Calculated properties

Within MACE-MPA-0 (machine-learned potential), rhombohedral In₄BiSb₃S₈ (space group R3̄m, no. 166) (remark: doubtful: the cell and its end members may not have kept one structure) is found to have a mixing energy relative to InBiS₂ and InSbS₂ in the R3̄m structure of 4.176 meV per atom.